Simulation summary

HSE06 predicts that Ca2ClN [P63/mmc, #194] has a calculated smallest direct gap of 3.613 eV. HSE06 predicts that PbSe3TeZn3 [Pmm2, #25] has a calculated smallest direct gap of 1.821 eV. HSE06 predicts that Al3N5Sc2 [Imm2, #44] has a calculated smallest direct gap of 3.888 eV. HSE06 gives As4B3In [P-4m2, #115] a calculated smallest direct gap of 0.717 eV. r²SCAN0+SOC gives Ge2As2O [Cmc21] a calculated smallest direct gap of 2.563 eV. HSE06 predicts that HgPb4S5 [R-3m, #166] has a calculated smallest direct gap of 1.006 eV. revTPSS predicts that Bi2GeTe4 [R-3m, #166] (-1.5% uniaxial strain along [0001], other dimensions held) has a calculated smallest direct gap of 0.592 eV. When unstrained Bi2GeTe4 (R-3m) is measured, the band gap is 0.2 eV (0 K). r2SCAN predicts that GeMg2O6Ti [C2/m, #12] has a calculated smallest direct gap of 2.853 eV. HSE06 predicts that CdHgS3Zn [Imm2, #44] has a calculated smallest direct gap of 1.686 eV. HSE06 predicts that PS2Se2Tl [C2, #5] (on the lattice of InPS2Se2) has a calculated smallest direct gap of 1.725 eV. DD-r²SCANH gives CdSSe5Zn5 [Cm, #8] (+3.6% shear strain between [001] and [010]) a calculated smallest direct gap of 2.779 eV. HSE06 predicts that Sc2SSeH2 [P-3m1] has a calculated smallest direct gap of 1.762 eV. HSE06 gives BiCsNa2 [Pmmn, #59] a calculated smallest direct gap of 0.427 eV. HSE06+D3 predicts that F2OSe [P21/m, #11] has a calculated smallest direct gap of 5.762 eV. LDA gives CuTaN2 [R-3m] a calculated smallest direct gap of 0.606 eV. WC gives K2Li2SeTe [P4mm] a calculated smallest direct gap of 2.306 eV.